DFT results

beryllium dihydride (I-42d, tetragonal), neutral H self-interstitial (H_i), supercell of 48 atoms, under beryllium-rich conditions | rev-vdW-DF2 (remark: doubtful: it includes the strain energy of another functional's geometry) | formation energy: 2.7 eV
barium copper tin sulfide (P3_121, trigonal), S-site Br (Br_S) (site 1 of 2), 1/12 substitution | DFT-PBEsol (remark: doubtful) | net spin moment of the cell: 0.000 μB | largest spin moment on one atom: 0.000 μB
hafnium monosulfide (I4_1md, tetragonal), (110) slab, thickness t = 17.9 Å | HISS | electron affinity: 2.5 eV
Nb-Co-Cu compound NbCo4Cu (F-43m, cubic), neutral Co-on-Nb antisite defect (Co_Nb), relative to the pure elements, supercell of 24 atoms | DFT-PBEsol | formation energy: 2.6 eV
NiBiTe (nickel bismuth telluride) (P3m1, trigonal), (11-20) slab, thickness t = 16.0 Å | DFT-r2SCAN | work function: 4.6 eV
Ta2NbVN4 (P-6m2) | DFT-r2SCAN | formation energy: -1.3 eV/atom
Au7Ag2In2 (C2/m), (110) surface, 18.6 Å film | r2SCAN+SOC | density of states within about 0.2 eV of the Fermi level: 0.294 states/eV per atom
Fe3Co (I4/mmm), neutral Co vacancy, 32-atom cell | DFT-r2SCAN | density of states within about 0.4 eV of the Fermi level: 0.536 states/eV per atom | spin polarisation near the Fermi level: -51.71 % | net spin moment of the cell: 76.85 μB | largest spin moment on one atom: 2.940 μB
KAgHfS3 (Cmcm) | DFT-r2SCAN (remark: doubtful) | hole mass (harmonic mean over directions): 0.626 m_e
TaMo3S6Se2 (P-6m2, hexagonal), Se-site I (I_Se), 1/8 substitution | HSE06+D3(BJ) | substitution energy: 0.2 eV
D022 vanadium trialuminide, Bi replacing Al (site 1 of 2), sublattice concentration 1/27 | DFT-PBEsol (remark: doubtful: the average over energy may be far from the value at the Fermi level itself, and can even change the other way) | density of states within about 0.4 eV of the Fermi level: 0.459 states/eV per atom
V-Pd-Cu compound V3PdCu (I4mm, tetragonal), neutral vacant Cu site (Va_Cu), relative to the pure elements, supercell of 25 atoms | BEEF-vdW (remark: doubtful: it includes the strain energy of another functional's geometry) | formation energy: 0.9 eV
In2BiS4 (indium bismuth sulfide) (Imma, orthorhombic) | SevenNet-0 (machine-learned potential) | formation energy: -0.5 eV/atom
Mo3Al8 (C2/m), Pb substituting for Al (site 4 of 4), 1 in 24 | DFT-HSE06 | density of states within about 0.4 eV of the Fermi level: 0.100 states/eV per atom
Ca-Ir-Sn compound CaIr2Sn2 (P4/nmm, tetragonal), neutral Sn-on-Ir antisite defect (Sn_Ir) (5-fold site), relative to the pure elements, supercell of 30 atoms | vdW-DF3-opt1 (remark: doubtful: it includes the strain energy of another functional's geometry) | formation energy: 0.9 eV
Pt-Ag compound Pt2Ag3 (P2/m, monoclinic), neutral C at an interstitial site (C_i), 40-site supercell | HISS | density of states within about 0.4 eV of the Fermi level: 0.276 states/eV per atom
Au4Ag3In2 (C2/m), (100) surface, 8.8 Å film | TM (remark: doubtful: it includes the strain energy of another functional's geometry) | surface energy: 1.2 J/m2
Ta-Pt-Ni compound TaPt2Ni (Pmmn, orthorhombic), Ta-site Ti (Ti_Ta), 1/8 substitution | BEEF-vdW | density of states within about 0.4 eV of the Fermi level: 0.562 states/eV per atom
B2 PdCu, Pd-site Mg (Mg_Pd), x_Mg = 12.5% | HSEsol | density of states within about 0.4 eV of the Fermi level: 0.179 states/eV per atom
wurtz-kesterite Li2CoSnS4, Li-site Zn (Zn_Li) (site 2 of 2), 1/8 substitution | N12 (remark: doubtful: it includes the strain energy of another functional's geometry) | substitution energy: 0.9 eV
CaFe3O5 (calcium iron oxide) (Cmcm, orthorhombic) | DFT-r2SCAN | magnetic moment: 1.6 μB/atom
In2Ga3P4Sb (P1, triclinic), neutral vacant P site (Va_P) (site 2 of 4), relative to the pure elements, supercell of 30 atoms | r2SCAN+rVV10 | formation energy: 3.1 eV
iron metagermanate clinopyroxene (C2/c, monoclinic), (001) slab, thickness t = 10.0 Å | DFT-r2SCAN (remark: doubtful: the gap is so narrow that the bands may be crossed or inverted) | theoretical band gap: 0.1 eV
FeCo7 (Fm-3m) | DFT-r2SCAN | lattice constant a: 7.048 Å